{"compound": "Sn2Ge2SeTe3", "system": "sheet", "method": "HSE03", "remark": "doubtful: the step to a band edge, which was taken from another method's bands, may not hold here", "electron affinity [eV]": 3.57}
{"compound": "GeBiSbS4", "system": "2D form, under an in-plane biaxial strain of +0.8%", "method": "PW91", "remark": "doubtful", "electron affinity [eV]": 5.91}
{"compound": "BiSbSeTe2", "system": "2D form, under an in-plane biaxial strain of +1%", "method": "RPBE", "remark": "doubtful", "electron affinity [eV]": 4.60}
{"compound": "ScSbSeTe2", "system": "2D form", "method": "DFT-LDA", "remark": "doubtful", "electron affinity [eV]": 4.19}
{"compound": "molybdenum trisulfide", "system": "2D form", "method": "HSE", "remark": "doubtful: the cells may differ in a second way, such as a distortion that only some of them made, so their differences needn't come from the stated change", "electron affinity [eV]": 5.14}
{"compound": "ScSbSe2Te", "system": "2D form", "method": "HSE", "remark": "doubtful", "electron affinity [eV]": 3.65}
{"compound": "Ga2SeS", "system": "sheet", "method": "GGA-PBE", "remark": "doubtful", "electron affinity [eV]": 4.10}
{"compound": "ordered W0.5Mo0.5Se2", "system": "2D form, under an in-plane biaxial strain of -2%", "method": "GGA-PBE", "electron affinity [eV]": 3.68}
{"compound": "Sn2GeMgO4", "system": "2D form", "method": "GGA-PBEsol", "remark": "doubtful", "electron affinity [eV]": 2.14}
{"compound": "PtZrS4", "system": "2D form, uniaxial strain εxx = +1.6%, x ∥ shortest lattice vector", "method": "SCAN", "electron affinity [eV]": 5.27}
{"compound": "tin telluride", "system": "2D form", "method": "DFT-LDA", "electron affinity [eV]": 3.65}
{"compound": "Pb2Cd3SiCl18", "system": "2D form", "method": "r²SCAN", "electron affinity [eV]": 6.22}
{"compound": "molybdenum dioxide", "system": "2D form, under an in-plane biaxial strain of +4%", "method": "r²SCAN", "electron affinity [eV]": 6.38}
{"compound": "thallium gallium telluride", "system": "2D form, uniaxial strain εyy = +1.5%, y in-plane and ⊥ shortest lattice vector", "method": "revPBE", "remark": "doubtful", "electron affinity [eV]": 3.95}
{"compound": "SnSSe", "system": "2D form", "method": "HSE03", "remark": "doubtful", "electron affinity [eV]": 5.24}
{"compound": "ordered Sb2Se2.5S0.5", "system": "2D form, uniaxial strain εyy = +1.6%, y in-plane and ⊥ shortest lattice vector", "method": "GGA-PBEsol", "electron affinity [eV]": 4.75}